DFT results

At the AM05 level, orthorhombic Rh₂Al₃ (space group Fddd, #70) (remark: doubtful: it includes the strain energy of another functional's geometry) shows an energy relative to the I4/mmm structure of 32.49 meV/atom. At the LDA level, tetragonal HfPd₂Cu (space group P4/mmm, #123) (remark: doubtful: it includes the strain energy of another functional's geometry) shows an energy relative to the I4/mmm structure of 95.25 meV/atom. At the MACE-MPA-0 (machine-learned potential) level, rock-salt SnSe shows an energy relative to the I4/mmm structure of -9.42 meV/atom. According to PBEsol, triclinic CaC₂ (space group P-1, #2) (started as P-1 (form 1)) has an energy relative to the I4/mmm structure of -0.63 meV/atom.